First-principles data

HfTi8 in I4/mmm by DFT (r2SCAN) (remark: metallic, and in good metals electrons carry most of the heat) => ratio of bulk to shear moduli (K/G) 2.73, longitudinal wave speed c$_{L}$ 5.32 km/s, shear sound velocity 2.64 km/s, average sound speed v$_{avg}$ 2.96 km/s, Debye characteristic temperature 337 K, minimum lattice contribution to the thermal conductivity 0.86 W/m·K
orthorhombic La-Au-Al compound LaAu$_{3}$Al$_{2}$ in Cmcm, orthorhombic by DFT (r2SCAN) (remark: metallic, and in good metals electrons carry most of the heat) => ratio of bulk to shear moduli (K/G) 3.02, longitudinal wave speed c$_{L}$ 3.61 km/s, shear sound velocity 1.73 km/s, average sound speed v$_{avg}$ 1.95 km/s, Debye characteristic temperature 212 K, minimum lattice contribution to the thermal conductivity 0.53 W/m·K
hexagonal Zr-Ir-Pt-Al compound Zr$_{3}$Ir$_{2}$PtAl$_{3}$ in P$\bar{6}$2m, hexagonal by DFT (r2SCAN) (remark: metallic, and in good metals electrons carry most of the heat) => ratio of bulk to shear moduli (K/G) 2.68, longitudinal wave speed c$_{L}$ 5.14 km/s, shear sound velocity 2.57 km/s, average sound speed v$_{avg}$ 2.88 km/s, Debye characteristic temperature 331 K, minimum lattice contribution to the thermal conductivity 0.85 W/m·K
hexagonal La-Rh-Ag-In compound La$_{3}$RhAg$_{2}$In$_{3}$ in P$\bar{6}$2m, hexagonal by DFT (r2SCAN) (remark: metallic, and in good metals electrons carry most of the heat) => ratio of bulk to shear moduli (K/G) 3.04, longitudinal wave speed c$_{L}$ 3.49 km/s, shear sound velocity 1.67 km/s, average sound speed v$_{avg}$ 1.88 km/s, Debye characteristic temperature 191 K, minimum lattice contribution to the thermal conductivity 0.44 W/m·K
orthorhombic Mg-Pd-Ga compound Mg$_{3}$PdGa in Pmmn, orthorhombic by DFT (r2SCAN) (remark: metallic, and in good metals electrons carry most of the heat) => ratio of bulk to shear moduli (K/G) 2.27, longitudinal wave speed c$_{L}$ 4.88 km/s, shear sound velocity 2.57 km/s, average sound speed v$_{avg}$ 2.87 km/s, Debye characteristic temperature 322 K, minimum lattice contribution to the thermal conductivity 0.79 W/m·K
TiPdPb in F-43m by DFT (r2SCAN) => ratio of bulk to shear moduli (K/G) 2.91, longitudinal wave speed c$_{L}$ 4.22 km/s, shear sound velocity 2.05 km/s, average sound speed v$_{avg}$ 2.30 km/s, Debye characteristic temperature 250 K, minimum lattice contribution to the thermal conductivity 0.62 W/m·K
TaVCo in Amm2 by DFT (r2SCAN) (remark: metallic, and in good metals electrons carry most of the heat) => ratio of bulk to shear moduli (K/G) 2.49, longitudinal wave speed c$_{L}$ 5.24 km/s, shear sound velocity 2.68 km/s, average sound speed v$_{avg}$ 3.00 km/s, Debye characteristic temperature 372 K, minimum lattice contribution to the thermal conductivity 1.0 W/m·K
triclinic C$_{9}$H$_{10}$N$_{2}$S in P$\bar{1}$, triclinic by r²SCAN+rVV10 => ratio of bulk to shear moduli (K/G) 3.14, longitudinal wave speed c$_{L}$ 3.62 km/s, shear sound velocity 1.71 km/s, average sound speed v$_{avg}$ 1.93 km/s, Debye characteristic temperature 275 K, minimum lattice contribution to the thermal conductivity 0.90 W/m·K
orthorhombic cobalt zirconium nitride CoZr$_{6}$N$_{4}$ in Cmcm, orthorhombic by DFT (r2SCAN) (remark: metallic, and in good metals electrons carry most of the heat) => ratio of bulk to shear moduli (K/G) 1.60, longitudinal wave speed c$_{L}$ 7.14 km/s, shear sound velocity 4.17 km/s, average sound speed v$_{avg}$ 4.63 km/s, Debye characteristic temperature 573 K, minimum lattice contribution to the thermal conductivity 1.5 W/m·K
Na3Co2SbO6 in C2/m by r²SCAN+U => ratio of bulk to shear moduli (K/G) 1.70, longitudinal wave speed c$_{L}$ 6.31 km/s, shear sound velocity 3.62 km/s, average sound speed v$_{avg}$ 4.02 km/s, Debye characteristic temperature 537 K, minimum lattice contribution to the thermal conductivity 1.5 W/m·K
orthorhombic Ba-Mg-Al compound BaMg$_{7}$Al$_{5}$ in Imm2, orthorhombic by DFT (r2SCAN) (remark: metallic, and in good metals electrons carry most of the heat) => ratio of bulk to shear moduli (K/G) 1.48, longitudinal wave speed c$_{L}$ 5.97 km/s, shear sound velocity 3.56 km/s, average sound speed v$_{avg}$ 3.94 km/s, Debye characteristic temperature 419 K, minimum lattice contribution to the thermal conductivity 0.93 W/m·K
tetragonal barium palladium fluoride BaPdF$_{4}$ in I4/mcm, tetragonal by DFT (r2SCAN) => ratio of bulk to shear moduli (K/G) 4.46, longitudinal wave speed c$_{L}$ 3.96 km/s, shear sound velocity 1.64 km/s, average sound speed v$_{avg}$ 1.86 km/s, Debye characteristic temperature 214 K, minimum lattice contribution to the thermal conductivity 0.60 W/m·K
monoclinic C$_{9}$H$_{8}$MnO$_{6}$ in P2$_{1}$, monoclinic by r²SCAN+rVV10 => ratio of bulk to shear moduli (K/G) 1.87, longitudinal wave speed c$_{L}$ 4.18 km/s, shear sound velocity 2.34 km/s, average sound speed v$_{avg}$ 2.60 km/s, Debye characteristic temperature 367 K, minimum lattice contribution to the thermal conductivity 1.1 W/m·K
orthorhombic K$_{3}$LiO$_{7}$P$_{2}$ in C222$_{1}$, orthorhombic by DFT (r2SCAN) => ratio of bulk to shear moduli (K/G) 1.74, longitudinal wave speed c$_{L}$ 5.41 km/s, shear sound velocity 3.09 km/s, average sound speed v$_{avg}$ 3.43 km/s, Debye characteristic temperature 420 K, minimum lattice contribution to the thermal conductivity 1.1 W/m·K
tetragonal Ti-Ta-Mn compound TiTaMn in I4mm, tetragonal by DFT (r2SCAN) (remark: metallic, and in good metals electrons carry most of the heat) => ratio of bulk to shear moduli (K/G) 2.34, longitudinal wave speed c$_{L}$ 5.30 km/s, shear sound velocity 2.77 km/s, average sound speed v$_{avg}$ 3.10 km/s, Debye characteristic temperature 375 K, minimum lattice contribution to the thermal conductivity 1.0 W/m·K
monoclinic B$_{6}$F$_{2}$Li$_{2}$O$_{9}$ in Cc, monoclinic by DFT (r2SCAN) => ratio of bulk to shear moduli (K/G) 2.01, longitudinal wave speed c$_{L}$ 5.46 km/s, shear sound velocity 2.99 km/s, average sound speed v$_{avg}$ 3.33 km/s, Debye characteristic temperature 456 K, minimum lattice contribution to the thermal conductivity 1.3 W/m·K
orthorhombic perovskite PrRhO₃ by DFT (r2SCAN) => ratio of bulk to shear moduli (K/G) 2.92, longitudinal wave speed c$_{L}$ 6.07 km/s, shear sound velocity 2.94 km/s, average sound speed v$_{avg}$ 3.31 km/s, Debye characteristic temperature 426 K, minimum lattice contribution to the thermal conductivity 1.2 W/m·K
Cs2U3O8(TeO3)2 in P-1 by DFT (r2SCAN) => ratio of bulk to shear moduli (K/G) 1.52, longitudinal wave speed c$_{L}$ 2.79 km/s, shear sound velocity 1.65 km/s, average sound speed v$_{avg}$ 1.83 km/s, Debye characteristic temperature 201 K, minimum lattice contribution to the thermal conductivity 0.46 W/m·K
YMnIr in Imma by DFT (r2SCAN) (remark: metallic, and in good metals electrons carry most of the heat) => ratio of bulk to shear moduli (K/G) 2.23, longitudinal wave speed c$_{L}$ 4.44 km/s, shear sound velocity 2.35 km/s, average sound speed v$_{avg}$ 2.63 km/s, Debye characteristic temperature 298 K, minimum lattice contribution to the thermal conductivity 0.74 W/m·K
AuIrS2 in P63/mmc by DFT (r2SCAN) => ratio of bulk to shear moduli (K/G) 3.21, longitudinal wave speed c$_{L}$ 4.33 km/s, shear sound velocity 2.03 km/s, average sound speed v$_{avg}$ 2.29 km/s, Debye characteristic temperature 254 K, minimum lattice contribution to the thermal conductivity 0.65 W/m·K
hexagonal Ta-Ga compound Ta$_{6}$Ga$_{5}$ in P6$_{3}$/mmc, hexagonal by DFT (r2SCAN) (remark: metallic, and in good metals electrons carry most of the heat) => ratio of bulk to shear moduli (K/G) 1.93, longitudinal wave speed c$_{L}$ 4.83 km/s, shear sound velocity 2.67 km/s, average sound speed v$_{avg}$ 2.98 km/s, Debye characteristic temperature 345 K, minimum lattice contribution to the thermal conductivity 0.86 W/m·K
orthorhombic Sr-Rh-Pt-In compound Sr$_{2}$RhPtIn$_{4}$ in Amm2, orthorhombic by DFT (r2SCAN) (remark: metallic, and in good metals electrons carry most of the heat) => ratio of bulk to shear moduli (K/G) 2.00, longitudinal wave speed c$_{L}$ 3.48 km/s, shear sound velocity 1.90 km/s, average sound speed v$_{avg}$ 2.12 km/s, Debye characteristic temperature 218 K, minimum lattice contribution to the thermal conductivity 0.48 W/m·K
AgAuIn2O4 in P-6m2 by DFT (r2SCAN) => ratio of bulk to shear moduli (K/G) 4.00, longitudinal wave speed c$_{L}$ 4.59 km/s, shear sound velocity 1.99 km/s, average sound speed v$_{avg}$ 2.25 km/s, Debye characteristic temperature 273 K, minimum lattice contribution to the thermal conductivity 0.79 W/m·K
cubic Mg-Rh-Sn compound MgRh$_{2}$Sn in Fm$\bar{3}$m, cubic by DFT (r2SCAN) (remark: metallic, and in good metals electrons carry most of the heat) => ratio of bulk to shear moduli (K/G) 2.52, longitudinal wave speed c$_{L}$ 5.21 km/s, shear sound velocity 2.66 km/s, average sound speed v$_{avg}$ 2.98 km/s, Debye characteristic temperature 355 K, minimum lattice contribution to the thermal conductivity 0.94 W/m·K
orthorhombic barium thulium zinc oxide BaTm$_{2}$ZnO$_{5}$ in Pnma, orthorhombic by DFT (r2SCAN) => ratio of bulk to shear moduli (K/G) 1.97, longitudinal wave speed c$_{L}$ 5.36 km/s, shear sound velocity 2.95 km/s, average sound speed v$_{avg}$ 3.29 km/s, Debye characteristic temperature 413 K, minimum lattice contribution to the thermal conductivity 1.1 W/m·K
tetragonal nickel platinum germanide Ni$_{2}$PtGe in P4/mmm, tetragonal by DFT (r2SCAN) (remark: metallic, and in good metals electrons carry most of the heat) => ratio of bulk to shear moduli (K/G) 2.54, longitudinal wave speed c$_{L}$ 5.11 km/s, shear sound velocity 2.60 km/s, average sound speed v$_{avg}$ 2.91 km/s, Debye characteristic temperature 374 K, minimum lattice contribution to the thermal conductivity 1.1 W/m·K
tetragonal Mn-Rh-Pd-Ga compound MnRhPdGa in I$\bar{4}$m2, tetragonal by DFT (r2SCAN) (remark: metallic, and in good metals electrons carry most of the heat) => ratio of bulk to shear moduli (K/G) 2.47, longitudinal wave speed c$_{L}$ 5.27 km/s, shear sound velocity 2.70 km/s, average sound speed v$_{avg}$ 3.02 km/s, Debye characteristic temperature 373 K, minimum lattice contribution to the thermal conductivity 1.0 W/m·K
tetragonal Ba$_{3}$Fe$_{2}$O$_{5}$Te in P4/mmm, tetragonal by DFT (r2SCAN) => ratio of bulk to shear moduli (K/G) 1.80, longitudinal wave speed c$_{L}$ 4.93 km/s, shear sound velocity 2.78 km/s, average sound speed v$_{avg}$ 3.10 km/s, Debye characteristic temperature 352 K, minimum lattice contribution to the thermal conductivity 0.85 W/m·K
TiCoCuIn in F-43m by DFT (r2SCAN) (remark: metallic, and in good metals electrons carry most of the heat) => ratio of bulk to shear moduli (K/G) 2.00, longitudinal wave speed c$_{L}$ 5.31 km/s, shear sound velocity 2.91 km/s, average sound speed v$_{avg}$ 3.24 km/s, Debye characteristic temperature 395 K, minimum lattice contribution to the thermal conductivity 1.0 W/m·K
tetragonal Ti-Nb-Mn-Ru compound TiNbMnRu in P4mm, tetragonal by DFT (r2SCAN) (remark: metallic, and in good metals electrons carry most of the heat) => ratio of bulk to shear moduli (K/G) 2.12, longitudinal wave speed c$_{L}$ 6.57 km/s, shear sound velocity 3.54 km/s, average sound speed v$_{avg}$ 3.95 km/s, Debye characteristic temperature 484 K, minimum lattice contribution to the thermal conductivity 1.3 W/m·K
francisite-type BiBrCu$_{3}$O$_{8}$Se$_{2}$ by r²SCAN+rVV10 => ratio of bulk to shear moduli (K/G) 2.51, longitudinal wave speed c$_{L}$ 4.30 km/s, shear sound velocity 2.19 km/s, average sound speed v$_{avg}$ 2.46 km/s, Debye characteristic temperature 299 K, minimum lattice contribution to the thermal conductivity 0.81 W/m·K
orthorhombic Nb-V-Mo compound NbVMo$_{3}$ in Cmcm, orthorhombic by DFT (r2SCAN) (remark: metallic, and in good metals electrons carry most of the heat) => ratio of bulk to shear moduli (K/G) 2.69, longitudinal wave speed c$_{L}$ 6.21 km/s, shear sound velocity 3.09 km/s, average sound speed v$_{avg}$ 3.47 km/s, Debye characteristic temperature 414 K, minimum lattice contribution to the thermal conductivity 1.1 W/m·K